{"compound": "4H-SiC", "space_group": "P63mc", "system": "Si on C's site next to vanadium (V, which isn't a vacancy) on Si's site, 4H polytype, charge 0, spin 1/2, on the quasi-cubic site of C and the quasi-cubic site of Si, about C1 symmetry, nucleus: Si with 3 C at 1.88 to 1.89 Å and 1 Si at 2.19 Å, 3.77 Å from the atom with the most spin", "method": "HSE06", "remark": "the isotropic part lacks core polarization", "²⁹Si isotropic hyperfine coupling constant [MHz]": -15.7, "axial spin-dipolar term b of the ²⁹Si A-tensor (A∥ = a_iso + 2b) [MHz]": -1.50}
{"compound": "diamond cubic Si", "system": "complex formed by a substitutional Se impurity and a substitutional Au impurity, charge +1, spin 1, about C3v symmetry, nucleus: Si with 3 Si at 2.33 to 2.34 Å and 1 Au at 2.40 Å, 2.4 Å from the atom with the most spin, mean of 3 alike", "method": "DD-PBE0 on HSE06 geometries", "remark": "the ground state is unsure; the isotropic part lacks core polarization", "²⁹Si isotropic hyperfine coupling constant [MHz]": -38.9, "axial spin-dipolar term b of the ²⁹Si A-tensor (A∥ = a_iso + 2b) [MHz]": -14.1}